First-principles data

| Compound | Symmetry | Functional | Remark | Undoped Seebeck coefficient (600 K) [μV/K] | Undoped Seebeck coefficient (900 K) [μV/K] |
|---|---|---|---|---|---|
| monoclinic AsGe | C2/m | r2SCAN+SOC | The undoped crystal's own electrons and holes change the coefficient by 10 μV/K or more up to 10¹⁹ per cm³ at 900 K, and the second set's often at heavier doping and lower temperature too. Those values hang on the gap, and on giving electrons and holes the same relaxation time. r2SCAN usually makes a gap too narrow. HSE06 gives these bands a gap of 0.93 eV | -131 | -89 |